{"formula": "AsTeSe3", "sg": "P2_1/m", "case": "(013)-oriented surface", "xc": "r2SCAN+rVV10", "remark": "perhaps lowered by a distortion", "surface energy σ [J m-2]": 0.16}
{"formula": "indium zirconium nitride In2Zr5N3", "sg": "R-3m", "case": "(0001)-oriented surface", "xc": "r2SCAN", "surface energy σ [J m-2]": 1.80}
{"formula": "barium gallium lead nitride Ba2GaPbN", "sg": "P2_1/m", "xc": "r2SCAN+rVV10, harmonic", "minimum optical phonon frequency at q = 0 (r2SCAN, imaginary given as negative) [cm^-1]": 44, "maximum Γ-point phonon frequency ω_max (r²SCAN, no non-analytic term correction) [cm^-1]": 612, "minimum r2SCAN phonon frequency at cell-doubling zone-boundary points (negative if imaginary) [cm^-1]": 27, "r2SCAN most negative phonon frequency (0 if no imaginary modes) [cm^-1]": 0, "maximum phonon energy ħω_max (r²SCAN) [cm^-1]": 622, "centre of gravity of the r²SCAN vibrational density of states [cm^-1]": 144}
{"formula": "magnesium mercury sulfide Mg2HgS3", "sg": "Cmc2_1", "xc": "r2SCAN", "volumetric mass density [g cm⁻³]": 4.05, "energy above the convex hull of competing phases [meV per atom]": 29, "cohesion energy [eV atom⁻¹]": 3.28}
{"formula": "barium magnesium germanide BaMgGe", "sg": "P4/nmm", "xc": "r2SCAN", "volumetric mass density [g cm⁻³]": 4.48, "energy above the convex hull of competing phases [meV per atom]": -100, "DOS at the Fermi level [per eV per atom]": 0.08, "experiment": "density 4.56 g/cm³ (anti-PbFCl type, from cell volume, X-ray)"}
{"formula": "Sc2GeTe4", "sg": "R-3m", "xc": "G0W0 with the Wannier-Mott model (from r2SCAN)", "remark": "estimated for the indirect exciton, with the direct one at 1.70 eV, and with the binding by the Wannier-Mott model", "theoretical Eg^opt (G0W0+BSE) [eV]": 1.34}
{"formula": "ruthenia", "sg": "I4_1/amd", "case": "(116)-oriented surface", "xc": "r2SCAN", "surface energy σ [J m-2]": 1.07}
{"formula": "yttrium hafnium nitride Y3Hf2N4", "sg": "C2/m", "xc": "r2SCAN", "cell volume per atom [A^3/atom]": 15.0}
{"formula": "Hg3CdTe4", "sg": "P-43m", "xc": "r2SCAN", "κ-weighted median phonon MFP (r2SCAN, BTE, 300 K) [nm]": 19.9, "4ph scattering rate Γ_4ph normalised by the total rate for heat-carrying modes at room temperature (BTE with r2SCAN force constants) [%]": 43.7, "κL(isotopically pure)/κL(natural) − 1 (r2SCAN, 300 K) [%]": 0.2}
{"formula": "palmierite-type strontium orthovanadate", "xc": "HSE06", "magnetization M [Bohr magnetons per atom]": 0.00}
{"formula": "intermetallic MgPt8", "sg": "I4/mmm", "xc": "r2SCAN", "magnetization M [Bohr magnetons per atom]": 0.00}
{"formula": "Na2SiSe3", "sg": "Cmc21", "xc": "AMSET without the carriers' screening of phonons (r2SCAN's bands fitted to HSE06's, with spin-orbit coupling)", "relative contribution of polar optical phonons to electron scattering in the pure crystal at 600 K [%]": 97, "AMSET peak σS² along the most favourable axis divided by σS² along the least favourable axis at equal n-type doping and 600 K": 3.2, "maximum n-type power factor along the best axis at 600 K (AMSET) [μW/(cm K²)]": 5.4, "electrical conductivity σ calculated with AMSET for 10¹⁹ cm⁻³ electron doping at 600 K [S/cm]": 10, "electron drift mobility μ computed using AMSET at a carrier density of 10¹⁹ cm⁻³ and 600 K [cm²/(V s)]": 7}
{"formula": "ZnIn2GeP4", "sg": "I-42m", "xc": "Boltzmann equation in r2SCAN+rVV10", "relative coherence contribution to the lattice thermal conductivity at room temperature (BTE, r2SCAN) [%]": 0.26, "max-to-min anisotropy ratio of the phonon thermal conductivity at room temperature from r²SCAN BTE calculations": 1.04, "smallest eigenvalue of the κL tensor at room temperature (r2SCAN-BTE) [W/m·K]": 28.17, "mean ratio of phonon line width to phonon frequency at room temperature (DFT-BTE, r2SCAN) [%]": 0.50, "orientation-averaged phonon thermal conductivity at room temperature from r²SCAN Boltzmann transport calculations [W/m·K]": 29.02, "average lattice thermal conductivity at room temperature for a grain size of 20 nm (r2SCAN+rVV10) [W/m·K]": 3.67}
{"formula": "chromium dinitride", "sg": "P6_3/mmc", "xc": "r2SCAN", "theoretical lowest direct bandgap [eV]": 0.75}
{"formula": "cobalt arsenide sulfide", "sg": "P2_13", "case": "(100)-oriented surface, non-spin-polarized", "xc": "r2SCAN+rVV10", "surface energy σ [J m-2]": 1.44}
{"formula": "ordered Mg0.5Hg0.5SiAs2", "sg": "I-4", "xc": "r2SCAN", "modulus of elasticity in shear [GPa]": 34, "Young's modulus [GPa]": 86}
{"formula": "intermetallic Ti3Al2", "sg": "R-3m", "xc": "r2SCAN", "ΔEf [eV atom⁻¹]": -0.35}
{"formula": "chalcopyrite AgGaS2", "sg": "I-42d", "case": "(110) surface", "xc": "r2SCAN+rVV10", "surface energy σ [J m-2]": 0.59}
{"formula": "LuAgTe2", "sg": "P3m1", "xc": "r2SCAN, harmonic", "minimum optical phonon frequency at q = 0 (r2SCAN, imaginary given as negative) [cm^-1]": 51, "maximum Γ-point phonon frequency ω_max (r²SCAN, no non-analytic term correction) [cm^-1]": 160, "minimum r2SCAN phonon frequency at cell-doubling zone-boundary points (negative if imaginary) [cm^-1]": 16, "r2SCAN most negative phonon frequency (0 if no imaginary modes) [cm^-1]": 0, "maximum phonon energy ħω_max (r²SCAN) [cm^-1]": 172, "centre of gravity of the r²SCAN vibrational density of states [cm^-1]": 91}
{"formula": "LiSiB", "sg": "P6_3mc", "xc": "r2SCAN+rVV10", "ΔEf [eV atom⁻¹]": -0.12}
{"formula": "GeTe3", "sg": "P2_1/c", "xc": "HSEsol", "theoretical band gap [eV]": 0.67}
{"formula": "potassium triniobate", "sg": "Pmmn", "xc": "HSE06", "electronic part of the relative permittivity (εel)": 3.51, "lowest optical phonon frequency at Γ [cm^-1]": 55, "highest optical phonon frequency for q → 0 including the nonanalytic term [cm^-1]": 1026}
{"formula": "CuCrTeO6", "sg": "Pnn2", "case": "temperature: 300", "xc": "r2SCAN+U", "remark": "without scattering by electrons or spins", "largest principal value of the r2SCAN+U BTE lattice thermal conductivity tensor at room temperature [W/m·K]": 19.32, "average κL at room temperature without isotope scattering (r2SCAN+U, phonon BTE) [W/m·K]": 17.98, "κph,a (300 K, r2SCAN+U BTE) [W/m·K]": 16.24, "b-axis κL at room temperature from the phonon BTE with r2SCAN+U [W/m·K]": 17.36, "r²SCAN+U Boltzmann transport lattice thermal conductivity κ_lat along [001] at room temperature [W/m·K]": 19.32}
{"formula": "Y3Ti4O12", "sg": "Im-3m", "xc": "r2SCAN, intrinsic part, bands filled at 300 K", "collinear spin Hall conductivity from r2SCAN with spins parallel to the spin current [ħ/e S/cm]": 0, "σSH (r2SCAN) [ħ/e S/cm]": -44}